{"formula": "ScAuAg", "sg": "I4mm", "case": "(110) surface, 9.9 Å film", "xc": "DFT-PBEsol", "surface energy σ [J/m²]": 1.28}
{"formula": "(110)-oriented GaNiPt surface", "sg": "C2/m", "case": "film thickness 10.2 Å", "xc": "optPBE-vdW", "remark": "doubtful: it includes the strain energy of another functional's geometry", "surface energy σ [J/m²]": 1.73}
{"formula": "(010)-oriented In2B2PAs3 surface", "sg": "Cm", "case": "film thickness 5.6 Å", "xc": "DFT-PBEsol", "surface energy σ [J/m²]": 0.36}
{"formula": "(100)-oriented In2CuAsSe2 surface", "sg": "I-4m2", "case": "film thickness 4.2 Å", "xc": "AM05", "remark": "doubtful: it includes the strain energy of another functional's geometry", "surface energy σ [J/m²]": 0.35}
{"formula": "(001)-oriented scheelite NbLuO4 surface", "sg": "I41/a", "case": "film thickness 10.7 Å", "xc": "DFT (r2SCAN)", "surface energy σ [J/m²]": 1.03}
{"formula": "Pd8SnSb2", "sg": "C2/m", "case": "(110) surface, 7.8 Å film", "xc": "DFT-PBEsol", "surface energy σ [J/m²]": 1.43}
{"formula": "(001)-oriented Ga2Au3Y surface", "sg": "C2/m", "case": "film thickness 12.7 Å", "xc": "hybrid DFT (HSE06)", "remark": "doubtful: it includes the strain energy of another functional's geometry", "surface energy σ [J/m²]": 1.09}
{"formula": "HgIn4As4Se", "sg": "R3m", "case": "(11-20) surface, 6.5 Å film", "xc": "AM05", "remark": "doubtful: it includes the strain energy of another functional's geometry", "surface energy σ [J/m²]": 0.47}
{"formula": "(001)-oriented NaCl-type GaTe surface", "case": "film thickness 11.6 Å", "xc": "hybrid DFT (HSE06)", "remark": "doubtful: it includes the strain energy of another functional's geometry", "surface energy σ [J/m²]": 0.13}
{"formula": "(010)-oriented Sn3HgSbAs surface", "sg": "P21/m", "case": "film thickness 4.1 Å", "xc": "MACE-MPA-0 (machine-learned potential)", "surface energy σ [J/m²]": 0.20}
{"formula": "(11-20)-oriented CoRaO6At surface", "sg": "P312", "case": "film thickness 5.2 Å", "xc": "DFT-PBEsol", "surface energy σ [J/m²]": 0.51}
{"formula": "LaY4Au5", "sg": "P4/mmm", "case": "(110) surface, 5.0 Å film", "xc": "hybrid DFT (HSE06)", "remark": "doubtful: it includes the strain energy of another functional's geometry", "surface energy σ [J/m²]": 0.98}
{"formula": "(101)-oriented MoZr2Ge2 surface", "sg": "P4/mbm", "case": "film thickness 9.9 Å", "xc": "optPBE-vdW", "remark": "doubtful: it includes the strain energy of another functional's geometry", "surface energy σ [J/m²]": 2.13}
{"formula": "(100)-oriented NiRu4V3 surface", "sg": "I4/mmm", "case": "film thickness 4.2 Å", "xc": "BEEF-vdW", "remark": "doubtful: it includes the strain energy of another functional's geometry", "surface energy σ [J/m²]": 2.44}
{"formula": "(110)-oriented Al4Cu5 surface", "sg": "I4/mmm", "case": "film thickness 22.2 Å", "xc": "r2SCAN+rVV10", "surface energy σ [J/m²]": 1.70}
{"formula": "(100)-oriented NiRuCaSi2 surface", "sg": "I-4m2", "case": "film thickness 5.9 Å", "xc": "MACE-MPA-0 (machine-learned potential)", "surface energy σ [J/m²]": 1.49}
{"formula": "(11-20)-oriented AgCo2Ru surface", "sg": "P3m1", "case": "film thickness 6.6 Å", "xc": "r2SCAN+rVV10", "remark": "doubtful: it includes the strain energy of another functional's geometry", "surface energy σ [J/m²]": 2.13}
{"formula": "(010)-oriented ordered Mg0.5Zn0.5Se surface", "sg": "Pmc21", "case": "film thickness 14.2 Å", "xc": "MS0", "remark": "doubtful: it includes the strain energy of another functional's geometry", "surface energy σ [J/m²]": 0.48}
{"formula": "(100)-oriented Al4CuCo2Ru surface", "sg": "I4/mmm", "case": "film thickness 3.9 Å", "xc": "PBEsol+SOC", "remark": "doubtful: it includes the strain energy of another functional's geometry", "surface energy σ [J/m²]": 2.34}
{"formula": "(110)-oriented AuCs5Br4 surface", "sg": "I4/mmm", "case": "film thickness 14.4 Å", "xc": "MACE-MPA-0 (machine-learned potential)", "surface energy σ [J/m²]": 0.09}
{"formula": "Ti2MoCu", "sg": "Fm-3m", "case": "(110) surface, 8.7 Å film", "xc": "DFT-PBEsol", "surface energy σ [J/m²]": 2.31}
{"formula": "(0001)-oriented Rh3Ta surface", "sg": "P63/mmc", "case": "film thickness 6.6 Å", "xc": "PET-MAD-S 1.6 (machine-learned potential)", "surface energy σ [J/m²]": 2.64}
{"formula": "(100)-oriented TiCs2Br5I surface", "sg": "I4mm", "case": "film thickness 7.7 Å", "xc": "DFT-PBEsol", "surface energy σ [J/m²]": 0.08}
{"formula": "(100)-oriented NiSeO3 surface", "sg": "Pnma", "case": "film thickness 8.8 Å", "xc": "hybrid DFT (HSE06)", "remark": "not the ground state", "surface energy σ [J/m²]": 0.52}